{"compound": "aqueous cleavage of the Si-O bond of Si(OH)3-OH by HF with HCl", "system": "microsolvated by 3 additional H2O, c(preassociated etchant) = 1 mol/L, competing associative path, not the lowest path found", "method": "DLPNO-CCSD(T)/CBS//B3LYP-D4 plus ωB97M-V/SMD solvation", "remark": "this method missed its lab check", "activation free energy at 25 °C (largest rise from the reactants or any earlier minimum) [kJ/mol]": 67.8}
{"compound": "aqueous-phase Si–C scission by OH⁻ in the Si(OH)₃-CH₂SiH₃ cluster model of SiC or SiCO", "system": "1 further explicit water, etchant at 1 mol/L, associative path", "method": "DLPNO-CCSD(T)/CBS//B3LYP-D4 plus ωB97M-V/SMD solvation", "remark": "this method missed its lab check; with so few waters the separated reactants lie too high, so the etchant seems too reactive", "activation free energy at 25 °C (largest rise from the reactants or any earlier minimum) [kJ/mol]": 89.2, "log10 of the Eyring rate constant per bond (s⁻¹) at 25 °C and 1 M etchant": -2.8}
{"compound": "the aqueous cleavage of the Si-N bond of Si(NH2)F2-NH2 (a cluster model of silicon nitride) by water", "system": "3 further explicit waters, in pure water, associative path", "method": "ωB97M-V/SMD//B3LYP-D4", "remark": "this method missed its lab check; ωB97M-V's Si-N barriers are far below those from measured etch rates", "activation free energy at 25 °C (largest rise from the reactants or any earlier minimum) [kJ/mol]": 41.2, "base-10 logarithm of the per-bond Eyring rate (s⁻¹) in neat water at 25 °C": 5.6}
{"compound": "the aqueous cleavage of the Y-O bond of Y(OH)2(H2O)-OSi(OH)3 (a cluster model of a silicate of Y) by F⁻", "system": "3 further explicit waters, etchant at 1 mol/L, an alternative to the lowest path found, a path on which the metal first binds the new group", "method": "LC-ωPBE-D3(BJ)/SMD//B3LYP-D4", "remark": "this method missed its lab check; the metal has fewer neighbors than in many solids, so may react far more easily than its film; the metal may hold too few waters; ωB97M-V's barriers on metals are below measured ones; forms with a further bridge, which can be much lower, were left out", "activation free energy at 25 °C (largest rise from the reactants or any earlier minimum) [kJ/mol]": 40.2}